DFT results

We ran PBEsol on the Cl-N pair (ClSe–NSe) in 2H-WSe2 (2H phase, experimental lattice constants, charge state 0, C_3v symmetry) and found that its average distance between the defect N atom and 3 neighboring W atoms is 1.994 Å and its average distance between the defect Cl atom and 3 neighboring W atoms is 2.528 Å.